{"compound": "Hg₄PbS₃Te₂", "space_group": "I4/mmm, no. 139", "method": "MACE-MPA-0 (machine-learned potential)", "remark": "without LO-TO splitting", "top zone-centre optical mode [1/cm]": 214}
{"compound": "Sr2ZrAu3Sb4", "space_group": "P-4m2", "method": "GGA-PBEsol", "remark": "without LO-TO splitting", "top zone-centre optical mode [1/cm]": 209}